First-principles data

[HISS] extra N atom at an interstitial site near the SiO2/Si3N4 interface, on the amorphous SiO2 side of interface 2 at 1.1 Å, 1 N + 1 Si neighbours in the +1 state and 3 Si in the -3 state (remark: one site in one model; a metastable level in HSE06; includes a wider rearrangement of the stack; the defect moves or rebonds away from this site; not converged with the cell's size; an unsure charge correction; the same calculation in HSE06 missed its lab check): trap energy ET − EV for the -2/-3 transition, with respect to the a-Si3N4 valence band = 2.56 eV